Formula, Space group, System, Theory, Remark, Energy difference ΔE with respect to the P3m1 arrangement having 24% dissimilar-atom pairs [meV/atom]
Bi2P2ScTi3, P-6m2, P3m1 order with 28% unlike pairs, HSE06 hybrid DFT, doubtful: it includes the strain energy of another functional's geometry, -0.619